First-principles data

We ran CCSD(T)//ωB97X-D3(BJ) on the gas-phase ion-pair formation e⁻ + CH2NHMe → CH2=NH⁺ + CH3⁻ + e⁻ (parent molecule: methylaminomethyl radical) (remark: not checked against measurements) and found that its thermochemical threshold energy at 0 K is 10.61 eV.

We ran HSE06 hybrid DFT on Si₃N₄/Si(001) interface with a nearby nitrogen vacancy (within a-Si₃N₄, 2.4 Å beyond interface 1, first shell of 3 Si) (remark: one site in one model) and found that its net spin moment (charge state 0) is 1 μB, its shortest distance across the vacancy, Si-Si (charge state 0) is 2.79 Å and its largest Hirshfeld spin of one atom, on Si (charge state 0) is 0.46 μB.

We ran r²SCAN+rVV10 on (P, N) co-doped anatase TiO₂ (2 P_Ti + 2 N_O in 8 f.u.) (minimum-energy configuration among those examined, symmetry P21, at zero applied stress, ideal anatase axes ordered a ≤ b) (remark: this method missed its lab check) and found that its soft-mode frequency along a is 426 cm-1, its soft-mode frequency along b is 426 cm-1, its soft-mode frequency along c is 427 cm-1, its soft-mode share of the ionic permittivity along a is 0.11, its soft-mode share of the ionic permittivity along b is 0.11 and its soft-mode share of the ionic permittivity along c is 0.21.

When the Oᵢ–Sn_Si pair in low quartz (silica) (charge +2, spin 1, about C1 symmetry, nucleus: O with 1 Si at 1.62 Å and 1 Sn at 1.94 Å, 2.61 Å from the atom with the most spin) is calculated with PBEsol on HSE06 geometries, the isotropic ¹⁷O hyperfine coupling a is -3.25 MHz, the axial ¹⁷O hyperfine coupling b (A∥ = a + 2b) is -3.89 MHz, the quadrupole coupling eQVzz/h of ¹⁷O is -5.52 MHz and the net spin on the atom (in its Voronoi cell) is 0.046 electrons.

When the reaction Mo(CO)6 → Mo(CO)5* + CO (neutral ligand's displacement) on β-Si₃N₄ (0001) surface with NH₂ and NH densities of 6.0 and 6.0 nm⁻², respectively (in-plane supercell area 1.50 nm²) is calculated with HSE06-D3(BJ)//r²SCAN+rVV10 (remark: not checked against measurements), the activation barrier (from the adsorbed state) is 1.37 eV, the transition-state energy (relative to the separated reactants) is 0.88 eV, the reverse barrier (from the adsorbed products) is 0.86 eV and the overall barrier (largest rise from any state to a later one, desorption included) is 1.37 eV.

We ran DFT (PBEsol) on the solute Mn on the (100) surface of Cu (Fm-3m) (unreconstructed, with the step along [011], on the vicinal (9 -1 1) surface with terraces 11.4 Å wide, one Mn per 7.6 Å of step, with Mn as an adatom on the terrace) and found that its height above the unrelaxed terrace is 1.66 Å and its shortest Mn-Cu distance is 2.46 Å.

When RuO₄/Cl/Si₀.₅Ge₀.₅(100)-(2×1) with 1 ML Cl, i.e. one Cl per surface dimer atom (coverage 0.82 × 10¹⁴ cm⁻², molecular state) is calculated with r²SCAN+rVV10 (remark: one random arrangement of the alloy; at best metastable, as a reacted form is lower in r2SCAN+rVV10; a bond of the surface opens), the shortest bond from adsorbate O to surface Si is 1.68 Å and the largest change in Ru-O bond length on adsorption is 0.230 Å.

When Ru_Ir in cubic iridium (Ir) (Fm3̄m, No. 225) is calculated with PBEsol + defect scattering theory (remark: spin-orbit coupling would change it), the residual resistivity in the dilute limit is 0.142 μΩ cm per at.%.

We ran r2SCAN meta-GGA on NiZnSb (F-43m) (remark: not checked against measurements) and found that its Fermi surface area summed over both spins is 31.0 Å⁻², its mean Fermi velocity is 9.23 ×10⁵ m/s and its density of states at the Fermi level is 0.361 states/(eV atom).

We ran r2SCAN meta-GGA on an O atom (bonded to 1 In, 1 Ga and 1 Zn; 3.94 Å from the defect) at an O vacancy holding one H (charge -1; as H on metal; the missing O was bonded to 3 In and 1 Ga; nearest metals In at 2.2 Å, In at 2.2 Å, Ga at 2.6 Å, In at 2.9 Å and In at 3.0 Å) in amorphous indium gallium zinc oxide with an atomic ratio of In:Ga:Zn = 4:1:1 (remark: not checked against measurements; a learned potential made the glass; metals trap two of the electrons, and in HSE06 such forms are almost never as stable as charge +1; includes a lasting rearrangement of the glass; without the cell's charged background, about 0.2 eV higher per unit of positive charge; with the core hole its sign may differ) and found that its initial-state O 1s binding-energy shift (relative to its element's mean in the defect-free film) is 0.50 eV and its initial-state O 1s binding-energy shift (relative to the same atom without the defect) is 0.05 eV.

When a cluster of 6 Co atoms on TiN(111) where the next N layer is replaced in full by F (most stable cluster geometry obtained, surface reaction not included) is calculated with r²SCAN+rVV10 (remark: this method missed its lab check; a larger cell may hold a lower, longer shape; rests on an intact structure that is metastable against reacting with the surface; an idealized termination), the binding energy per atom against isolated adatoms (positive if bound) is 1.62 eV, the energy to detach one atom as an isolated adatom is 3.08 eV, the binding energy per atom against free atoms (positive if bound) is 2.56 eV, the energy to split into adsorbed clusters of 4 and 2 atoms is 4.50 eV and the energy to split into adsorbed clusters of 3 and 3 atoms is 4.96 eV.

We ran ωB97X-D3(BJ) on the transition state of the gas-phase reaction Al(CH3CH(CH3)O)(CH3)2 + SiH(OSiH3)3 → Al(Si(OSiH3)3)(CH3)2 + CH3CH(CH3)OH (singlet path, step 1 of 2; second reactant: a molecular model of a hydride; surface modeled: silica) (remark: another of the model's groups binds in the highest saddle, which may lie too low) and found that its H-O distance (bond that the reaction forms) is 1.14 Å and its H-O Mayer bond order (bond that the reaction forms) is 0.51.